[HSE06 on r²SCAN geometries] InGaZnO4 (amorphous), O atom (bonded to 2 In and 1 Zn; 3.34 Å from the defect) at an O vacancy holding two H (charge 0; as one H on metal and a hydroxyl; the missing O was bonded to 3 In; nearest metals In at 2.0 Å, In at 2.1 Å, In at 2.3 Å, Zn at 3.0 Å and Zn at 3.2 Å) (remark: such values missed their lab check; a learned potential made the glass; it may ionize in a larger cell; includes a lasting rearrangement of the glass): quadrupole coupling C_Q of ¹⁷O = 3.57 MHz